* clean GaAs(110), Cl atom (bonded to Ga of the surface) of reacted SiH2Cl2 (split into ClH2Si (on As) and Cl (on Ga)), coverage 0.74 per nm²: r2SCAN+rVV10 (remark: other products may be lower) adsorbate–substrate bond distance d(Cl–Ga) 2.19 Å, Δz above the uppermost heavy atom of the adsorbate-free surface 1.6 Å